Computed values

Crystal; Space group; System; Method; Remark; Result
monoclinic HfO₂; -; interstitial Ir, lowest-energy configuration for each charge state; hybrid DFT (HSE06); not checked against measurements; "relaxation volume at charge +2, Fermi level at the top of the valence band 10.3 Å3; relaxation volume of the defect with charge +2, electron chemical potential at the CBM 10.4 Å3"
Si; -; vacancy adjacent to a vacancy, lowest-energy configuration for each charge state; hybrid DFT (HSE06); -; "relaxation volume at charge +1, Fermi level at the top of the valence band -24.5 Å3; relaxation volume of the defect with charge +1, electron chemical potential at the CBM -27.4 Å3; minimum dE_f/dε over defect orientations for biaxial tensile strain in the (001) plane, q = +1, EF at the VBM 99 meV/%; (dE_f/dε_∥)_max over orientations, (001) biaxial strain, tension positive, q = +1, EF = E_VBM 369 meV/%; lowest slope of formation energy vs. tensile strain among defect orientations, uniaxial stress along [110], charge +1, Fermi level at the valence band maximum -2 meV/%; maximum strain derivative of the defect formation energy over orientations, uniaxial tension along [110], charge state +1, Fermi level at the VBM 347 meV/%"
4H-SiC; P6₃mc; Be replacing Si, lowest-energy configuration for each charge state; DD-r2SCAN; "the spin is unsure; not checked against measurements"; "relaxation volume of the defect with charge 0 0.0 Å3; formation energy sensitivity to equibiaxial tensile strain in the (001) plane for the defect with charge 0, ∂E_form/∂ε 36 meV/%; rate of change of the formation energy with uniaxial-stress tensile strain along [100], q = 0, lowest value over orientations 6 meV/%; maximum ∂E_form/∂ε over orientations, uniaxial tension along [100] with lateral relaxation, charge state 0 18 meV/%"